DFT results

polar o-phase (Pca21) Hf<sub>0.5</sub>Zr<sub>0.5</sub>O<sub>2</sub> (011) film with 8 layers of metal ions and vacuum on both sides, c-axis polarization, alternating hafnium and zirconium planes, uptake of 3 H<sub>2</sub>O per face, negative face gaining 1 H⁺ from the positive face, both per 37 Å² cell
functional: r²SCAN+rVV10
remark: not checked against measurements
mean Bader charge of H2O bound to no cations (at the polarization's negative face): 0.00 e
mean Bader charge of H2O bound to 1 cation (at the polarization's negative face): 0.02 e